Calculated properties

- Li2PbGeS4 (I-42m): r²SCAN stiffness matrix element C11 73.5 GPa, stiffness matrix element C12 22.4 GPa, stiffness matrix element C13 32.7 GPa, stiffness matrix element C33 51.6 GPa, stiffness matrix element C44 20.3 GPa, stiffness matrix element C66 25.7 GPa
- VWSn (I4/mmm): r²SCAN stiffness matrix element C11 267 GPa, stiffness matrix element C12 111 GPa, stiffness matrix element C13 100 GPa, stiffness matrix element C33 223 GPa, stiffness matrix element C44 75.2 GPa, stiffness matrix element C66 88.2 GPa
- BaBr₆Th (Pmma): r2SCAN+rVV10 stiffness matrix element C11 66.3 GPa, stiffness matrix element C12 26.8 GPa, stiffness matrix element C13 13.6 GPa, stiffness matrix element C22 57.0 GPa, stiffness matrix element C23 25.6 GPa, stiffness matrix element C33 33.2 GPa
- In₄SnS₈ (stannum indium sulfide) (R3m): r²SCAN stiffness matrix element C11 92.7 GPa, stiffness matrix element C12 39.9 GPa, stiffness matrix element C13 33.0 GPa, stiffness matrix element C33 106 GPa, stiffness matrix element C44 19.7 GPa, stiffness matrix element C14 11.2 GPa